First-principles data

Calculations on an unsupported (0001) nanosheet of 4 cation layers taken from the wurtzite polymorph of AlN (P6_3mc) (2×2 cell, with 3 × (F⁻ added on the positive face and H⁺ added on the negative face) per 33 Å² cell) with r2SCAN+rVV10 (remark: not checked against measurements) yield an avg. N bond length (N CN = 3, negative polar face) of 1.81 Å, an average Bader charge of N bonded to 3 cations at the negative polar face of -2.36 e, a mean length of the bonds from NH to its 3 coordinating metal ions at the negative polar termination of 1.90 Å and a mean net charge from Bader analysis of NH with 3 cation neighbours on the polarisation's negative face of -1.63 e.
Calculations on a free-standing (110) film of 5 cation layers cut from zinc blende (F-43m) GaN (indexed on a 4.5 × 4.5 × 4.5 Å cell, bare) with r2SCAN+rVV10 (remark: not checked against measurements) yield an average bond length of 3-fold coordinated surface N of 1.88 Å and a Bader partial charge averaged over surface nitrogen atoms bridging 3 cations of -1.52 e.